DFT results

| crystal | space group | system | theory | remark | result |
|---|---|---|---|---|---|
| (100) CaNi3Sb2 surface | C2/m | slab thickness = 21.3 Å | GGA-PBEsol | - | surface formation energy 1.1 J m-2 |
| (11-20) RbCeSe2 surface | R-3m | slab thickness = 4.3 Å | r2SCAN+SOC | - | total magnetic moment per atom 0.2 μ_B/atom |
| (110) ScIrCoIn surface | F-43m | slab thickness = 6.7 Å | vdW-DF | - | density of electronic states g(E) within roughly 0.2 eV on either side of the Fermi level 0.733 states/eV per atom |
| CaCuAu3Al8 | C2/m | - | DFT-LDA | doubtful: it includes the strain energy of another functional's geometry | energy of mixing ΔE_mix (reference states: CaCu4Al8 and CaAu4Al8, both in space group I4/mmm) -3.194 meV per atom |
| ordered Cd0.2Hg0.2Mg0.3Zn0.3Se | Pm | - | mTASK | - | E_onset (α = 10 μm⁻¹) 3.572 eV; R(589 nm) 18.06 %; 589 nm refractive index 2.451; imaginary refractive index (589 nm) 0.234; 193 nm refractive index 2.399 |
| (010) Ga2Ti2O7 surface | P21/c | slab thickness = 9.8 Å | WC | - | ionization potential 7.1 eV |
| (100) Y2Pd2Au surface | P4/mbm | slab thickness = 11.1 Å | HSE06 hybrid DFT | - | theoretical electronic band gap 0.0 eV |
| Ti2VGe2 | P4/mbm | (101) surface, 9.3 Å film | rev-vdW-DF2 | - | E_vac − E_F 4.0 eV |